CaAl2Te4 (I422), +3% biaxial strain in the (110) plane; LMBJ; electron effective mass: 0.35 m_e